Formula	Space group	Theory	Average plasma frequency ωp [eV]
YMg2In3	#71	r2SCAN, from the Fermi surface	3.31
A15 Nb3Rh	-	r2SCAN, from the Fermi surface	3.84
TiSCl	Pmmn	r2SCAN+rVV10, from the Fermi surface	1.73
ZrNb3C4	#139	r2SCAN, from the Fermi surface	6.18
BiThTe	P4/nmm	r2SCAN+rVV10, from the Fermi surface	4.32
SrHf3N4	#194	r2SCAN, from the Fermi surface	4.61
Sc5NbRu6	Immm	r2SCAN, from the Fermi surface	5.76
D019 YAl3	#194	r2SCAN, from the Fermi surface	4.41
BaMg4Pd	#51	r2SCAN, from the Fermi surface	4.05
Hf2MoIr	#225	r2SCAN, from the Fermi surface	5.36
Cu2Sb-type MnAlGe	#129	r2SCAN, from the Fermi surface	3.58
Ba2Bi	I4/mmm	r2SCAN+rVV10, from the Fermi surface	1.86